At the GLLB-SC level, ordered MgSn0.5Si0.5P2 (space group I-4) shows a mean electron mass of 0.54 m_e.

According to DFT (r2SCAN), Al4In2P3As3 (space group P3m1) has a mean electron mass of 0.36 m_e.

At the DFT (LDA) level, Pb5SSe2Te2 (space group R3m) (remark: doubtful: the gap is so narrow that the bands may be inverted) shows a mean electron mass of 0.10 m_e.

At the DFT (LDA) level, TaLiNaCsS4 (space group I-4) shows a mean electron mass of 1.20 m_e.